Calculated properties

ALD surface step Ir(CH2CHCH2)(CO)3* + O* → Ir(CH2CHCH2)(CO)2* + CO2* on Ir(211) with 7.7 nm⁻² of preadsorbed O, 1.82 nm² cell by rev-vdW-DF2 (remark: this method missed its lab check on clean surfaces' barriers; an adsorbed state may be short-lived; it may split as it lands; the barrier may be too high, as the path starts above the reactants' lowest state; a lower path, on which other bonds change too, may exist) => activation barrier from the separately adsorbed reactants 1.09 eV
elementary step NH* + O* → OH* + N* on RuAl(110) with mixed Al/Ru termination by optB88-vdW//rev-vdW-DF2 (remark: the same calculation in rev-vdW-DF2 missed its lab check) => activation barrier from the separately adsorbed reactants 1.46 eV
surface reaction Ti(CH3)Cl3* + SiI3* → Ti(CH3)Cl2* + SiClI3* on the Si-terminated C49-TiSi2(021) surface (axes a < c < b) by RPBE//rev-vdW-DF2 (remark: an adsorbed state has a lower form, perhaps behind a barrier; the surface itself rearranges; an adsorbate has partly split; DFT didn't follow the whole path) => activation barrier from the separately adsorbed reactants 0.61 eV
the reaction MoCp2Cl2* + Al(CH3)3* → MoCp2Cl* + Al(CH3)3Cl* on Mo(110) by RPBE//rev-vdW-DF2 (remark: the barrier may be far too high, as the path may not begin at the reactant's lowest pose; only an estimate, as no saddle converged) => activation barrier from the separately adsorbed reactants 0.58 eV
the reaction Rh(EtCp)(cod)* + O* → Rh(cyclo[C(CHCH3)CHCHCHCH])(cod)* + OH* on Rh(111) precovered with 7.6 O per nm², 1.57 nm² cell, cod: 1,5-cyclooctadiene by rev-vdW-DF2 (remark: this method missed its lab check on clean surfaces' barriers; includes a transfer of charge that depends on the cell, and is probably overstated; the layer has a lower arrangement that the search missed; the search may have missed a lower arrangement of the layer; a lower minimum lies just before the saddle) => activation barrier from the separately adsorbed reactants 0.73 eV
reaction Ru(chd)(CO)3* + O* → Ru(chd)(CO)2* + CO2* on Ru(10-15), chd: 1,3-cyclohexadiene by optB88-vdW//rev-vdW-DF2 (remark: the same calculation in rev-vdW-DF2 missed its lab check; the barrier may be far too high, as the path may not begin at the reactant's lowest pose; only an estimate, as no saddle converged) => activation barrier from the separately adsorbed reactants 1.44 eV
PtF6* + Si* → PtF5* + SiF* step on the (111) surface of Pt by rev-vdW-DF2 (remark: this method missed its lab check; the saddle is only one stage's, and another may be higher; a lower minimum lies just before the saddle; DFT didn't follow the whole path; the top lies below the separated reactants or products) => activation barrier from the separately adsorbed reactants -0.07 eV